First-principles data

Calculations on adsorbed CH3Cl on Rh(111) with rev-vdW-DF2 yield a zero-point energy change on adsorption of 0.02 eV, a net Bader charge on the adsorbate of 0.07 e, a work function change on adsorption (one adsorbate per 1.01 nm²) of -0.83 eV and a highest harmonic wavenumber of the adsorbate of 3079 cm-1. With rev-vdW-DF2, we obtain for H2/MoSi2(10-11) (hexagonal phase, Si termination) a zero-point energy change on adsorption of 0.03 eV, a net Bader charge on the adsorbate of -0.01 e, a work function change on adsorption (one adsorbate per 1.07 nm²) of -0.01 eV and a highest harmonic wavenumber of the adsorbate of 4267 cm-1. With rev-vdW-DF2, we obtain for Ti(N(CH3)2)3Cp adsorbed on Si-terminated C49-TiSi2(021) (axes a < c < b) a zero-point energy change on adsorption of 0.1 eV, a net Bader charge on the adsorbate of -0.06 e, a work function change on adsorption (one adsorbate per 1.9 nm²) of -1.35 eV and a highest harmonic wavenumber of the adsorbate of 3149 cm-1. With rev-vdW-DF2, we obtain for Cl adatom on N/Ti-terminated TiN(100) a zero-point energy change on adsorption of 0.03 eV, a net Bader charge on the adsorbate of -0.68 e, a work function change on adsorption (one adsorbate per 1.07 nm²) of 0.94 eV and a highest harmonic wavenumber of the adsorbate of 255 cm-1. With rev-vdW-DF2, we obtain for adsorbed CH3CCH on Mo(321) a zero-point energy change on adsorption of 0.03 eV, a net Bader charge on the adsorbate of -1.13 e, a work function change on adsorption (one adsorbate per 1.11 nm²) of -0.26 eV and a highest harmonic wavenumber of the adsorbate of 2976 cm-1. With rev-vdW-DF2, we obtain for CH3OH adsorbed on Al-terminated Al3Ta(110) a zero-point energy change on adsorption of 0.05 eV, a net Bader charge on the adsorbate of -0.13 e, a work function change on adsorption (one adsorbate per 1.4 nm²) of -0.53 eV and a highest harmonic wavenumber of the adsorbate of 3377 cm-1. Calculations on HCHO adsorbate on TaSi2(10-12), Si-terminated with rev-vdW-DF2 (remark: the surface itself rearranges) yield a zero-point energy change on adsorption of 0.11 eV, a net Bader charge on the adsorbate of -1.22 e, a work function change on adsorption (one adsorbate per 1.53 nm²) of -0.26 eV and a highest harmonic wavenumber of the adsorbate of 2982 cm-1. With rev-vdW-DF2, we obtain for Si3H8/NiSi(010) (Ni/Si-terminated, axis convention b < a < c) (remark: an adsorbate has partly split; some starts fell apart, so it may be short-lived) a zero-point energy change on adsorption of 0.02 eV, a net Bader charge on the adsorbate of 0.11 e, a work function change on adsorption (one adsorbate per 1.16 nm²) of -0.18 eV and a highest harmonic wavenumber of the adsorbate of 2148 cm-1.